Simulation summary

Calculations on the (010) surface plane of TiTaW2 (Cmm2, no. 35) (slab thickness = 4.6 Å) with PET-OMAD-S (machine-learned potential) yield a surface energy of 2.7 J/m2. With PBE+D4, we obtain for the (11-20) surface plane of MgCdSSe (R3m, no. 160) (slab thickness = 6.2 Å) (remark: doubtful: it includes the strain energy of another functional's geometry) a surface energy of 0.6 J/m2.